[DFT (PBEsol)] ZrO2 (Pca2₁), (111) orientation, -2% biaxial strain, uniform P reversal, +P → tetragonal → -P (remark: the same calculation in r2SCAN+rVV10 missed its lab check; real films switch at far lower fields): intrinsic coercive field from the maximum slope of the switching path, forward = 8.8 MV/cm, Ec,int from the path's maximum slope, backward direction = 8.7 MV/cm
[optB88-vdW//rev-vdW-DF2] Al(C2H5)2(EtCp) adsorbed on Al/Ir-terminated IrAl(110) (remark: the same calculation in rev-vdW-DF2 missed its lab check on binding energies): harmonic Gibbs free energy of adsorption at 10 Pa and 200 °C = -1.35 eV, harmonic Gibbs free energy of adsorption at 10 Pa and 300 °C = -1.00 eV, harmonic Gibbs free energy of adsorption at 10 Pa and 400 °C = -0.64 eV
[DFT (PBEsol)] CoAl (Pm-3m), free-standing 1.8 nm thick (110) film, 9 atomic layers, 300 K, current along [001] (remark: not checked against measurements): ballistic conductance per width G/W at -0.2 eV relative to the Fermi level = 14.9 G₀/nm, ballistic conductance per width G/W at -0.1 eV relative to the Fermi level = 14.0 G₀/nm, ballistic conductance per width G/W at +0.1 eV relative to the Fermi level = 14.0 G₀/nm, ballistic conductance per width G/W at +0.2 eV relative to the Fermi level = 15.2 G₀/nm
[transition-state theory on r2SCAN+rVV10] Ru(0001) (clean surface), tricarbonyl(trimethylenemethane)ruthenium adsorbed on a full inhibitor layer of pivalic acid (bound by tBuCOOH → C5H9O2* + ½ H2; 3.8 per nm²), supercell area 1.57 nm², p_gas = 10 Pa (remark: not checked against measurements; with estimated vibrations): log10(θ) at adsorption-desorption equilibrium for the intact molecule, 250 °C, reactions ignored = -8.5